amorphous ZrO₂ network, reaction Zr-O + CH3OH → Zr-OCH3 + H-O of one molecule with one Zr-O bond, in the product state for one representative 2.05 Å Zr–O bond, attacked Zr initially coordinated by 6 O, leaving O by 3 Zr at 99° and 125° to that bond by r²SCAN+rVV10 (remark: a learned potential made the glass; other bonds change too; the molecule splits at another bond first) => Bader charge on the attacked Zr atom 2.61 e, partial charge (Bader) on the leaving O -1.32 e, AIM charge on the oxygen atom from the reactant molecule -1.22 e, AIM charge on the hydrogen atom being transferred 0.64 e
Al₃Ni₂ (P3̄m1, #164), unsupported 0.2-nm-thick nanosheet with (112̄0) faces, made, 1-atom-thick layer by r²SCAN (remark: this method missed its lab check on elements' work functions) => workfunction ϕ 4.65 eV
the reaction Ru(acac)3* → Ru(acac)2* + acac* on Ru(10-15) precovered with 5.9 Al per nm², 1.69 nm² cell, acac: acetylacetonate by harmonic transition-state theory on rev-vdW-DF2 (remark: this method missed its lab check on clean surfaces' barriers; a lower path, on which other bonds change too, may exist; may be too fast, as any rise to the separated fragments isn't counted) => log10 of the forward rate constant in s⁻¹ at 200 °C -2.2, log10 of the forward rate constant in s⁻¹ at 300 °C 0.6, log10 of the forward rate constant in s⁻¹ at 400 °C 2.6, log10 of the reaction probability per incident gas molecule at 300 °C 0.0
third transition state in the aqueous cleavage of the Si-N bond of Si(NHSiH3)3-NH2 (a cluster model of silicon nitride) by HO2⁻ (keeping its O-O bond), 3 further explicit waters, etchant at 1 mol/L, associative path; at this point: Si-N breaks by B3LYP-D4/C-PCM => Si–N(leaving group) distance 2.538 Å, modulus of the imaginary frequency ωi 104 cm-1
α-Al₂O₃ (R3̄c, #167), Mn dopant on an Al site (MnAl), charge +1, spin 3/2, about C3 symmetry, nucleus: O with 3 Al at 1.88 to 2.02 Å and 1 Mn at 1.92 Å, 1.92 Å from the atom with the most spin, mean of 3 alike by PBEsol on HSE06 geometries (remark: the sign means little, as η is near 1) => CQ(¹⁷O) -3.11 MHz
Ta monomer at an A step (square microfacet) on Ti(0001) by r²SCAN+rVV10 (remark: this method missed its lab check on metal adatoms; the adatom is metastable, as it's lower once it enters or rearranges the surface) => adsorption energy of the adatom attached to the step from the lower terrace, free-atom reference (negative = bound) -6.956 eV
V_O near the SiO₂/Si₀.₅Ge₀.₅(001) interface, Si₀.₅Ge₀.₅ strained to Si, 0.9 Å into the Si0.5Ge0.5 from interface 1, total charge 0, reaction: Si-Si + HF → Si-F + H-Si by HISS + transition-state theory with a kT/h prefactor (remark: one path at one site in one model; not checked against measurements) => log10 of the backward rate constant in s⁻¹, including ZPE correction, at 125 °C -21.1, log10 of the backward rate constant in s⁻¹, including ZPE correction, at 400 °C -7.0
α-cristobalite SiO2(101) with 4.9 single silanols per nm², Cl atom (in C3H9ClSbSiTe; bonded to Sb) of the adsorbed product of the step O-SbCl2* + Te(SiMe3)2 → O-SbCl(Te(SiMe3))* + SiMe3Cl (earlier: SbCl3 binds at O-H and loses Cl as HCl), coverage 0.61 per nm² by r²SCAN+rVV10 (remark: the product may have lower forms) => d(Cl–Sb) 2.39 Å, z coordinate relative to the highest non-hydrogen atom of the slab without adsorbate 2.3 Å
baddeleyite-type HfO₂, Sn–Ba defect pair (SnHf–BaHf), charge -1, spin 1/2, about C1 symmetry, nucleus: Ba with 8 O at 2.38 to 3.21 Å, part of the defect, 4.43 Å from the atom with the most spin by DD-PBE0 on HSE06 geometries (remark: the isotropic part lacks core polarization) => isotropic ¹³⁷Ba hyperfine coupling a 79.8 MHz, anisotropic ¹³⁷Ba hyperfine parameter b (A∥ = a + 2b) 24.5 MHz
amorphous InGaZnO_x (In/Ga/Zn molar ratio 1/3/2), O atom (bonded to 2 Ga and 2 Zn; 3.13 Å from the defect) at interstitial H (charge -1; as a hydroxyl; nearest metals Zn at 2.4 Å, Ga at 2.4 Å, In at 2.7 Å, Zn at 2.8 Å and Zn at 2.8 Å) by HSE06 on r²SCAN geometries (remark: such values missed their lab check; a learned potential made the glass; metals trap two of the electrons, and in HSE06 such forms are almost never as stable as charge +1) => ¹⁷O quadrupole coupling constant (C_Q) -3.27 MHz
substitutional S at one Se site next to a vacant Se site in the same Se plane of freestanding single-layer 2H-WSe₂ by r²SCAN+rVV10 + SOC (remark: such values missed their lab check) => trap level Et − Ev (-/0) 1.27 eV, trap depth Ec − Et (-/0) 0.14 eV, (0/-1) transition level referenced to vacuum -3.82 eV
gaseous SeH(SMe), name: hydrido(methanethiolato)selenium by G0W0@ωB97X-D3(BJ)//ωB97X-D3(BJ) (remark: not checked against measurements) => BE of occupied level 8 (levels counted from the highest, degeneracies grouped) 22.8 eV, BE of occupied level 9 (levels counted from the highest, degeneracies grouped) 24.9 eV
V_O + H near the HfO₂/GaN(0001) interface, 0.8 Å deep in a-HfO₂ on Ga-face GaN (0001), interface 1 by HSE (remark: one site in one model; the passivant doesn't stay bonded at the defect) => net spin moment of the cell at charge +3 0.00 μ_B, distance from the H atom to its nearest bonded neighbor, O, in the +3 charge state 0.976 Å, IAO-based partial atomic charge on H at total charge +3 0.39 e
amorphous Ga-Zn-O with Ga:Zn = 2:1, Ga atom (bonded to 4 O; 2.41 Å from the defect) at interstitial H (charge +1; as a hydroxyl; nearest metals Ga at 2.4 Å, Zn at 2.4 Å, Ga at 2.6 Å, Ga at 3.1 Å and Ga at 3.3 Å) by LAK on r²SCAN geometries (remark: such values missed their lab check; a learned potential made the glass) => ⁷¹Ga quadrupolar coupling constant C_Q -22.2 MHz
Zn₄SeS₃ (P4̄3m, #215), C dopant on a Zn site (CZn), alloy with an ordered atomic arrangement by r²SCAN with HSE06 band edges => highest thermodynamically stable charge state 2 e, minimum stable charge state -2 e
Mo3Al (Pm-3n), Ta on Al's site by r²SCAN (remark: not checked against measurements) => Ta impurity formation energy, referenced to bulk Ta and bulk Al 1.45 eV
amorphous InGaZnO_x (In/Ga/Zn molar ratio 1/3/6), O atom (of those within 4 Å) whose 1s level changes most at an O vacancy (charge +2) by LAK with a full core hole on r²SCAN geometries (remark: such values missed their lab check; a learned potential made the glass; some sites aren't minima in HSE06; most sites include a lasting rearrangement of the glass) => mean O K-edge absorption onset over 37 sites (cross-section threshold 0.25 Mb, 1 eV broadening, calibrated to the measured ZnO peak) 531.98 eV, lowest O K-edge XAS onset energy among 37 sites (at a cross section of 0.25 Mb, broadened by 1 eV, aligned to the experimental ZnO peak) 530.78 eV, upper end of the range of oxygen K-edge onsets across 37 sites (defined at 0.25 Mb, 1 eV spectral broadening, energy axis calibrated with the measured ZnO peak) 532.73 eV, SD (1σ) of the O K-edge XANES onset energy over 37 sites 0.45 eV, O K-edge absorption onset averaged over the 4 sites bonded to 2 Ga and 1 Zn (0.25 Mb threshold, 1 eV broadening, calibrated to the measured ZnO peak) 532.21 eV, O K-edge absorption onset averaged over the 3 sites bonded to 2 Ga and 2 Zn (0.25 Mb threshold, 1 eV broadening, calibrated to the measured ZnO peak) 532.36 eV
AlSc (Pm3̄m, #221), Sc diffusion via vacancies, self-diffusion, μ limits set by elemental reference phases or by vacancy formation energy reaching zero, no competing compounds included by r²SCAN (remark: this method missed its lab check; the whole cell distorts, so it may depend on the cell's size; an upper bound; diffusion in real samples may be far faster) => activation energy for diffusion including vacancy formation in the scandium-rich limit 2.77 eV, activation energy for diffusion including vacancy formation in the aluminum-rich limit 1.78 eV
Sn_3/H:Si(100)-(2×1), each dimer atom singly H-capped, before reaction with the surface by GGA-PBEsol (remark: the same calculation in r2SCAN+rVV10 missed its lab check; rests on an intact structure that is metastable against reacting with the surface; the heaped form may be barely stable, or a saddle) => E(heaped or upright) − E(flat-lying) -0.74 eV
hexagonal La₂O₃ (P3̄m1, #164), Co dopant on a La site (CoLa), charge 0, spin 2, about Cs symmetry, nucleus: La with 7 O at 2.36 to 2.73 Å, 3.9 Å from the atom with the most spin, mean of 2 alike by r²SCAN on HSE06 geometries (remark: hardly checked against measurements for such a metal; the isotropic part lacks core polarization) => isotropic HFCC for lanthanum-139 4.50 MHz, b(¹³⁹La) (A∥ = a_iso + 2b) 0.91 MHz
amorphous In-Ga-Zn oxide (In:Ga:Zn = 1:2:1), O atom (bonded to 1 In, 2 Ga and 1 Zn; 3.01 Å from the defect) at an O vacancy holding one H (charge -1; as H on metal; the missing O was bonded to 1 In and 2 Ga; nearest metals Ga at 1.9 Å, Ga at 1.9 Å, Zn at 3.0 Å, Ga at 3.1 Å and Ga at 3.2 Å) by LAK on r²SCAN geometries (remark: such values missed their lab check; a learned potential made the glass; it may ionize in a larger cell; metals trap two of the electrons, and in HSE06 such forms are almost never as stable as charge +1; includes a lasting rearrangement of the glass) => ¹⁷O quadrupole coupling constant (C_Q) -2.33 MHz
ligand-exchange pathway from TaI₅ + SiH(CH₃)₃ to TaHI₄ + SiI(CH₃)₃ in the gas phase by ωB97M-V//ωB97X-D3(BJ) (remark: not checked against measurements) => ΔH‡ (298 K, singlet path, vs. separated reactants) 34.2 kJ mol⁻¹
bare Ta(110) facet, reaction Ti(NMe2)3* → Ti(NMe2)2* + NMe2* (further dissociation; following Ti(NMe2)4 → Ti(NMe2)3* + NMe2*; the grafted Ti is bonded to three Ta of the surface), surface supercell of 1.23 nm² by r²SCAN+rVV10 (remark: a structure isn't fully relaxed; the starting surface has a lower form) => TS bond length of the Ti–N bond that is cleaved 2.94 Å, lower bound on the size of the imaginary frequency along the reaction coordinate at the TS 55 cm-1
WCl5 adsorbed on W(110), with half a layer of O in threefold hollows (2×1), coverage 0.88 per nm², reacted: split into WCl4 (on O and W) and Cl (on W), 1 W-Cl bond opened by rev-vdW-DF2 (remark: not checked against measurements; other products may be lower) => E_ads for reactive adsorption from the gas phase (negative if exothermic) -3.19 eV
Zn on Hf's site near the interface of amorphous HfO2 on amorphous InGa3Zn2O8, 1.7 Å into the amorphous HfO2 from interface 1, at a site bonded to 6 O, Fermi level at the VBM of amorphous InGa3Zn2O8, against hcp Zn and hcp Hf by HISS (remark: one site in one model; a hybrid's energy for a metal is a doubtful reference; not checked against measurements) => formation energy, charge state 0 8.89 eV
rutile TiO2 (P42/mnm), Tc on Ti's site, charge +1, spin 1, about C2 symmetry, nucleus: Ti with 6 O at 1.93 to 1.99 Å, 3.58 Å from the atom with the most spin, mean of 2 alike by PBEsol on HSE06 geometries (remark: hardly checked against measurements for such a metal) => isotropic part of the ⁴⁷Ti hyperfine tensor -1.29 MHz, A_dip(⁴⁷Ti) (A∥ = A_iso + 2A_dip) -0.29 MHz
CH₃OH(ads) → CH₃O(ads) + H(ads) on Mo(321) at a Br precoverage of 6.3 nm⁻², A = 1.11 nm² by harmonic transition-state theory on optB88-vdW//rev-vdW-DF2 (remark: the same calculation in rev-vdW-DF2 missed its lab check on clean surfaces' barriers) => log10 of the forward rate constant in s⁻¹ at 200 °C 10.8, log10 of the forward rate constant in s⁻¹ at 300 °C 11.2, log10 of the forward rate constant in s⁻¹ at 400 °C 11.5, log10 of the backward rate constant in site⁻¹ s⁻¹ at 300 °C and unit coverages -1.5
In_As near the HfO₂/InAs(001) interface with In termination of the InAs, 5.0 Å into the InAs from interface 2, the lower cation-terminated (001) face of InAs against HfO2, at a site bonded to 4 In by HISS (remark: one site in one model; the same calculation in HSE06 missed its lab check) => energy of the +1/0 transition level relative to the valence-band edge of InAs 0.27 eV, energy of the 0/-1 transition level relative to the valence-band edge of InAs 0.55 eV
surface reaction CHCCHCC(ads) → CCCHCC(ads) + H(ads) on Al/Co-terminated CoAl(110) initially covered with AlCl at 5.5 per nm², A = 0.91 nm² by rev-vdW-DF2 (remark: not checked against measurements; an adsorbed state may be short-lived) => ΔE_rxn (species adsorbed separately) -0.25 eV
InP (F4̄3m, #216), Li interstitial at the perfect screw dislocation, Burgers vector 1/2⟨110⟩, line along ⟨110⟩, core structure: glide set, reconstructed with a double period, one defect per 16.7 Å of line by r²SCAN => distance between lithium and its closest atom in the bulk, charge +1 2.54 Å, Löwdin atomic charge on Li in the bulk (q = +1) 0.75 e
ZnO, Fe interstitial defect (Feᵢ), q = +3, S = 5/2, n_def = 1×10²⁰ cm⁻³, without phonon–carrier scattering, orientational average by HSE06 (partly with r²SCAN force constants) + T-matrix and Boltzmann transport (remark: the same calculation in r2SCAN missed its lab check on dopants that give free carriers; the defect's scattering is probably a little low; leaves out scattering by the defect's spin or reorientation) => kL (T = 300 K, boundary scattering length 20 nm) 7.16 W m-1 K-1, kL (T = 300 K, boundary scattering length 100 nm) 10.9 W m-1 K-1, kL (T = 300 K, boundary scattering length 1000 nm) 15.4 W m-1 K-1
NH₂/NH-terminated a-Si₃N₄, reconstructed, then dosed with HCl at 0.9 nm⁻², recoil ejection of Cl from the surface, Cl atom 0.42 Å below the topmost atom, with 1 Cl-Si bond to the surface, recoil along the outward surface normal, 1.16 nm² cell, 0 K by PBEsol on r²SCAN geometries (remark: not checked against measurements; a learned potential made the glass) => energy to remove a neutral Cl atom to infinity without relaxation 5.26 eV